First-principles data

compound  symmetry  experiment  method  result
orthorhombic Cl₃CuRb  Pbcn  -  r²SCAN+rVV10 shifted to the HSE06 gap  refractive index n (λ → ∞) 1.83; ion-clamped dielectric constant 3.34; 589 nm refractive index 1.92; Δn(λ → ∞) 0.004; birefringence value (Δn) at λ = 589 nm 0.005; Abbe number (νd) 7.3
tetragonal F₅Pa  I4/m  -  r²SCAN shifted to the HSE06 gap + SOC  refractive index n (λ → ∞) 1.57; ion-clamped dielectric constant 2.46; 589 nm refractive index 1.58; Δn(λ → ∞) 0.089; birefringence value (Δn) at λ = 589 nm 0.093; Abbe number (νd) 67
Sm2O2Se  P-3m1  -  r²SCAN shifted to the HSE06 gap  refractive index n (λ → ∞) 2.26; ion-clamped dielectric constant 5.09; 589 nm refractive index 2.33; Δn(λ → ∞) 0.035; birefringence value (Δn) at λ = 589 nm 0.036; Abbe number (νd) 23
rhombohedral Lu₆NpO₁₂  R-3  -  r²SCAN shifted to the HSE06 gap  refractive index n (λ → ∞) 2.04; ion-clamped dielectric constant 4.17; 589 nm refractive index 2.09; Δn(λ → ∞) 0.045; birefringence value (Δn) at λ = 589 nm 0.048; Abbe number (νd) 31
Sn3As2S6  P-3  -  r²SCAN+rVV10 shifted to the HSE06 gap  refractive index n (λ → ∞) 3.34; ion-clamped dielectric constant 11.1; 589 nm refractive index 3.78; Δn(λ → ∞) 0.099; birefringence value (Δn) at λ = 589 nm 0.191; direct absorption onset at α = 1 μm⁻¹ 1.39 eV
tetragonal Ca₂F₂Se  I4/mmm  -  r²SCAN shifted to the HSE06 gap  refractive index n (λ → ∞) 1.99; ion-clamped dielectric constant 3.97; 589 nm refractive index 2.06; Δn(λ → ∞) 0.137; birefringence value (Δn) at λ = 589 nm 0.171; Abbe number (νd) 20
cubic Cd₆O₈Pd  Fm-3m  -  r²SCAN shifted to the HSE06 gap  refractive index n (λ → ∞) 2.26; ion-clamped dielectric constant 5.10; 589 nm refractive index 2.38; direct absorption onset at α = 1 μm⁻¹ 3.24 eV; calculated blueshift of the absorption onset from the bandgap 1.71 eV; direct absorption onset at α = 10 μm⁻¹ 3.63 eV
orthorhombic Ag₂HgS₂Se₂Si  Fmm2  -  r²SCAN shifted to the HSE06 gap  refractive index n (λ → ∞) 2.68; ion-clamped dielectric constant 7.17; 589 nm refractive index 2.96; Δn(λ → ∞) 0.225; birefringence value (Δn) at λ = 589 nm 0.264; direct absorption onset at α = 1 μm⁻¹ 1.33 eV
rhombohedral C₆H₉AsO₆  R3c  -  r²SCAN+rVV10 shifted to the HSE06 gap  refractive index n (λ → ∞) 1.62; ion-clamped dielectric constant 2.62; 589 nm refractive index 1.64; Δn(λ → ∞) 0.059; birefringence value (Δn) at λ = 589 nm 0.065; Abbe number (νd) 47
PbTaF7  P21/m  -  r²SCAN shifted to the HSE06 gap + SOC  refractive index n (λ → ∞) 1.70; ion-clamped dielectric constant 2.88; 589 nm refractive index 1.72; Δn(λ → ∞) 0.014; birefringence value (Δn) at λ = 589 nm 0.015; Abbe number (νd) 50
rhombohedral HfO₁₂Te₃Tl₂  R-3m  -  r²SCAN shifted to the HSE06 gap  refractive index n (λ → ∞) 1.95; ion-clamped dielectric constant 3.79; 589 nm refractive index 1.99; Δn(λ → ∞) 0.036; birefringence value (Δn) at λ = 589 nm 0.041; Abbe number (νd) 31
monoclinic Na₃PaPb₂Te₆  C2/m  -  r²SCAN+rVV10 shifted to the HSE06 gap  refractive index n (λ → ∞) 2.91; ion-clamped dielectric constant 8.46; 589 nm refractive index 3.55; Δn(λ → ∞) 0.307; birefringence value (Δn) at λ = 589 nm 0.678; direct absorption onset at α = 1 μm⁻¹ 2.13 eV
orthorhombic BrCaCl₂Tl  Cmcm  -  r²SCAN+rVV10 shifted to the HSE06 gap  refractive index n (λ → ∞) 1.92; ion-clamped dielectric constant 3.69; 589 nm refractive index 1.97; Δn(λ → ∞) 0.036; birefringence value (Δn) at λ = 589 nm 0.045; Abbe number (νd) 26
SrSnO3  Imma  -  r²SCAN shifted to the HSE06 gap  refractive index n (λ → ∞) 1.92; ion-clamped dielectric constant 3.69; 589 nm refractive index 1.96; Δn(λ → ∞) 0.020; birefringence value (Δn) at λ = 589 nm 0.021; Abbe number (νd) 33
monoclinic Na₃S₆ScY₂  C2/m  -  r²SCAN shifted to the HSE06 gap  refractive index n (λ → ∞) 2.24; ion-clamped dielectric constant 5.00; 589 nm refractive index 2.35; Δn(λ → ∞) 0.120; birefringence value (Δn) at λ = 589 nm 0.152; Abbe number (νd) 14
cubic O₂Si  I-43m  O2Si (amorphous): electronic permittivity 2.13 (293 K, square of refractive index); O2Si (amorphous, fused quartz): refractive index 1.46 (visible)  r²SCAN shifted to the HSE06 gap  refractive index n (λ → ∞) 1.37; ion-clamped dielectric constant 1.89; 589 nm refractive index 1.38; Abbe number (νd) 87; direct absorption onset at α = 1 μm⁻¹ 8.98 eV; calculated blueshift of the absorption onset from the bandgap 1.49 eV
Cs4NiAs2  R-3m  -  r²SCAN+rVV10 shifted to the HSE06 gap  refractive index n (λ → ∞) 2.30; ion-clamped dielectric constant 5.30; 589 nm refractive index 3.30; Δn(λ → ∞) 0.558; birefringence value (Δn) at λ = 589 nm 2.895; direct absorption onset at α = 1 μm⁻¹ 1.80 eV
monoclinic C₁₃H₁₃NO₃S  P2₁  -  r²SCAN+rVV10 shifted to the HSE06 gap  refractive index n (λ → ∞) 1.75; ion-clamped dielectric constant 3.05; 589 nm refractive index 1.79; Δn(λ → ∞) 0.069; birefringence value (Δn) at λ = 589 nm 0.078; Abbe number (νd) 25
triclinic C₁₆H₁₁Cl₂CuN₃O₂  P-1  -  r²SCAN+rVV10 shifted to the HSE06 gap  refractive index n (λ → ∞) 1.82; ion-clamped dielectric constant 3.31; 589 nm refractive index 1.87; Δn(λ → ∞) 0.365; birefringence value (Δn) at λ = 589 nm 0.409; Abbe number (νd) 21
hexagonal BaGeMg  P6₃/mmc  -  r²SCAN shifted to the HSE06 gap + SOC  refractive index n (λ → ∞) 4.31; ion-clamped dielectric constant 18.6; 589 nm refractive index 3.24; Δn(λ → ∞) 0.096; birefringence value (Δn) at λ = 589 nm 0.345; direct absorption onset at α = 1 μm⁻¹ 0.45 eV
triclinic BaCuF₆  P-1  -  r²SCAN shifted to the HSE06 gap  refractive index n (λ → ∞) 1.90; ion-clamped dielectric constant 3.63; 589 nm refractive index 2.30; Δn(λ → ∞) 0.141; birefringence value (Δn) at λ = 589 nm 0.631; direct absorption onset at α = 1 μm⁻¹ 2.08 eV
Na3Ba2SrBiSb2  Amm2  -  r²SCAN+rVV10 shifted to the HSE06 gap  refractive index n (λ → ∞) 2.97; ion-clamped dielectric constant 8.83; 589 nm refractive index 3.85; Δn(λ → ∞) 0.005; birefringence value (Δn) at λ = 589 nm 0.469; direct absorption onset at α = 1 μm⁻¹ 1.56 eV
triclinic C₂₄H₃₂N₁₀NiO₁₀  P-1  -  r²SCAN+rVV10 shifted to the HSE06 gap  refractive index n (λ → ∞) 1.76; ion-clamped dielectric constant 3.09; 589 nm refractive index 1.81; Δn(λ → ∞) 0.429; birefringence value (Δn) at λ = 589 nm 0.500; Abbe number (νd) 19
monoclinic Ho₂Na₃ScTe₆  C2/m  -  r²SCAN+rVV10 shifted to the HSE06 gap  refractive index n (λ → ∞) 2.66; ion-clamped dielectric constant 7.05; 589 nm refractive index 3.05; Δn(λ → ∞) 0.204; birefringence value (Δn) at λ = 589 nm 0.415; direct absorption onset at α = 1 μm⁻¹ 2.41 eV